β-Si3N4(0001) covered with NH2 (6.0 nm⁻²) and NH (6.0 nm⁻²), band of the antisymmetric C-H stretch of CH3 bonded to N (the higher in wavenumber of 2 such; 3 modes per cell) at the reacting site after the step N-H* + SiMe2(NMe2)2 → N-SiMe(NMe2)2* + CH4, simulation cell of 1.5 nm² | DFT-PBEsol (remark: not checked against measurements; the product may have lower forms; rough, from few k-points) | in-plane infrared intensity Ix + Iy per cell: 42 km/mol
amorphous SiO2 surface with 4.1 OH groups per nm², band of the O-H stretch of OH bonded to Si (2 modes per cell) at the reacting site before the step O-H* + SiMe3(NMe2) → O-SiMe2(NMe2)* + CH4, simulation cell of 1.5 nm² | r2SCAN+rVV10 (remark: not checked against measurements; one small patch, and a learned potential made the glass) | absolute IR intensity A per cell (E-field perpendicular to the surface): 65 km/mol
H-terminated Si(110) (apart from the reaction site), band of the Si-H stretch of SiH bonded to Ge and two Si (one mode per cell) at the reacting site after the step Cl* + H* → HCl(g) (at two bonded surface atoms (Si-Cl and Ge-H)), simulation cell of 1.3 nm² | r2SCAN+rVV10 (remark: not checked against measurements; this method's intensities are noisy on Si and Ge, and weak ones by twofold or more; the product may have lower forms) | absolute IR intensity A per cell (E-field perpendicular to the surface): 5.2 km/mol
hydroxylated α-Al2O3(0001), with 15.3 bridging OH per nm², band of the O-H stretch of hydrogen-bonded OH bonded to two Al (the lower in wavenumber of 2 such; one mode per cell) at the reacting site after the step O-H* + Hf(OMe)4 → O-Hf(OMe)3* + MeOH, 1.4 nm² cell | DFT-PBEsol (remark: not checked against measurements; the product may have lower forms) | absolute IR intensity A per cell (E-field perpendicular to the surface): 290 km/mol
hydroxylated m-HfO2(001) with 7.6 bridging OH/nm², band of the O-H stretch of hydrogen-bonded OH bonded to two Hf (3 modes per cell) at the reacting site before the step O-H* + HfCl4 → O-HfCl3* + HCl, simulation cell of 1.1 nm² | DFT-PBEsol (remark: not checked against measurements) | absolute IR intensity A per cell (E-field perpendicular to the surface): 7.4 km/mol
H-terminated Ge(110) (apart from the reaction site), band of the bend of GeH bonded to three Ge (6 modes per cell) at the reacting site after the step Si2H6(g) → Si2H5* + H* (at two bonded surface atoms (bare Ge and bare Ge)), simulation cell of 1.4 nm² | r2SCAN+rVV10 (remark: not checked against measurements; this method's intensities are noisy on Si and Ge, and weak ones by twofold or more; the product may have lower forms) | absolute IR intensity A per cell (E-field perpendicular to the surface): 2.7 km/mol
AlN(10-10) surface with each top-layer Al capped by one NH2 and each top-layer N by one H, band of the scissor of NH2 bonded to Al (2 modes per cell) at the reacting site before the step N-H* + SiMe3(NMe2) → N-SiMe3* + HNMe2, simulation cell of 0.9 nm² | r2SCAN+rVV10 (remark: not checked against measurements) | absolute IR intensity A per cell (E-field perpendicular to the surface): 36 km/mol
hydroxylated β-Ga2O3(010) (5.8 terminal OH/nm², 5.8 bridging OH/nm²), band of the O-H stretch of hydrogen-bonded OH bonded to two Ga (the highest in wavenumber of 4 such; 2 modes per cell), simulation cell of 1.4 nm² | DFT-PBEsol (remark: not checked against measurements) | absolute IR intensity A per cell (E-field perpendicular to the surface): 95 km/mol